DFT results

* cubic CmO (Fm$\bar{3}$m, No. 225): hybrid DFT (HSE06) (remark: not the ground state) volume 15.3 Å3/atom
* rhombohedral Rb$_4$PtAs$_2$ (11$\bar{2}$0) (R$\bar{3}$m, No. 166), 14.5 Å thick film: PET-OMat-S (machine-learned potential) E$_{surf}$ 0.22 J/m²
* monoclinic Bi$_2$Sb$_4$S$_3$Te$_6$ (Cm, No. 8), two-dimensional structure, 2L: rVV10 cleaving energy 0.41 J/m²
* monoclinic Ca$_3$Ag$_2$Al$_9$ (C2/m, No. 12), point defect Ge$_{Al}$ (8-fold site), 1 out of 18: PET-MAD-S 1.6 (machine-learned potential) substitution energy 0.03 eV